DFT results

Within DD-PBE0 on HSE06 geometries, interstitial F next to interstitial H in monoclinic HfO2 in P21/c (charge -1, spin 1/2, about C1 symmetry, nucleus: Hf with 7 O at 2.08 to 2.27 Å and 1 H at 2.42 Å, with the most spin) (remark: hardly checked against measurements for such a metal; this charge is never the stable one; the orbital term is left out, and may be large; the isotropic part lacks core polarization) is found to have an isotropic ¹⁷⁷Hf hyperfine coupling a of -17.1 MHz and an axial ¹⁷⁷Hf hyperfine coupling b (A∥ = a + 2b) of 6.48 MHz.